Computed values

r2SCAN+rVV10 gives BiSeAt in P3m1, #156 a ΔHf of -0.41 eV per atom.
r2SCAN+U gives Ti2Mn2O7 in C2/m, #12 a ΔHf of -2.60 eV per atom.
r²SCAN gives AgCa2N in Cmcm, #63 a ΔHf of -0.71 eV per atom.
r²SCAN gives SnSb2O6 in P-31m, #162 a ΔHf of -1.46 eV per atom.